First-principles data

With PBE+D3(BJ), we obtain for a free-standing 2D crystal of rhombohedral NiBr2 (space group R-3m, rhombohedral) (2 layers thick) a net magnetic moment μ of 0.67 μB/atom.
Calculations on the tetragonal SrFe2As2 (101) surface (space group I4/mmm, tetragonal) (d_slab = 7.5 Å) with DFT-PBE yield a net magnetic moment μ of 0.66 μB/atom.
Measurements on MnB (Pnma) find a saturation moment per atom of 0.96 μB. Calculations on FeB-type MnB (space group Pnma) with DFT-PBEsol yield a net magnetic moment μ of 0.87 μB/atom.
With DFT (LDA), we obtain for monoclinic Ru2CoNiAl2 (space group P2/m, monoclinic) a net magnetic moment μ of 0.00 μB/atom.
Calculations on the tetragonal CeZnSbO (100) surface (space group P4/nmm, tetragonal) (d_slab = 8.2 Å) with DFT-PBEsol yield a net magnetic moment μ of 0.25 μB/atom.
Calculations on FeNi2B3 (space group C2/m) with DFT (r2SCAN) yield a net magnetic moment μ of 0.23 μB/atom.
Calculations on trigonal Ni9Al2Ge (space group P-3m1, trigonal) with DFT (r2SCAN) yield a net magnetic moment μ of 0.18 μB/atom.
With DFT-PBE, we obtain for rhombohedral Fe4Co (space group R-3m, rhombohedral) a net magnetic moment μ of 2.36 μB/atom.
With DFT-PBEsol, we obtain for the monoclinic CoPtCu5 (010) surface (space group Cm, monoclinic) (d_slab = 5.2 Å) a net magnetic moment μ of 0.27 μB/atom.
Calculations on the orthorhombic MnFeP2 (010) surface (space group Pmn2_1, orthorhombic) (d_slab = 5.2 Å) with DFT-PBEsol yield a net magnetic moment μ of 0.84 μB/atom.
Calculations on the tetragonal Co3Pd2 (110) surface (space group I4/mmm, tetragonal) (d_slab = 5.5 Å) with DFT-PBE yield a net magnetic moment μ of 1.27 μB/atom.
Calculations on the bcc Fe (001) surface (space group Im-3m, cubic) (d_slab = 15.6 Å) with DFT-PBE yield a net magnetic moment μ of 2.38 μB/atom.